We ran DFT (r2SCAN) on an O atom (bonded to 1 In and 2 Ga; to 2 In and 2 Ga without the defect; 2.86 Å from the defect) at an O vacancy holding two H (charge 0; as two H on metals; the missing O was bonded to 2 In and 2 Zn; nearest metals Zn at 2.1 Å, In at 2.2 Å, Zn at 2.6 Å, In at 3.2 Å and Ga at 3.4 Å) in amorphous InGaZnO4 of low density (5.24 g/cm³) (remark: not checked against measurements; a learned potential made the glass; includes a lasting rearrangement of the glass; with the core hole its sign may differ) and found that its initial-state O 1s binding-energy shift (relative to its element's mean in the defect-free film) is 0.32 eV and its initial-state O 1s binding-energy shift (relative to the same atom without the defect) is -0.24 eV.